First-principles data

compound & system & functional & ΔH$_{sol}$(Ge on Si site) [eV] & heat of solution of germanium on the silicon sublattice at the solubility limit [eV] & relaxation volume of Ge on the Si site [Å3] \\
\hline
alpha-tungsten disilicide & Ge as a dilute alloying solute & DFT (r2SCAN) & 0.35 & 0.35 & 2.5 \\